[GGA-PBEsol] monoclinic InAl3Sb4 [Cm, No. 8]: ΔHf = -0.11 eV atom⁻¹
[DD-RSH-CAM+SOC] AsS2 [P21]: calculated band gap = 2.29 eV
[PET-OMat-S (machine-learned potential)] InAl4N2As3 [R3m]: cell volume per atom = 19.0 Å3/atom
[PET-OMat-S (machine-learned potential)] orthorhombic Ba4Pd4Te3Se [Imm2, No. 44], +1% biaxial strain in the (010) plane: cell volume per atom = 29.4 Å3/atom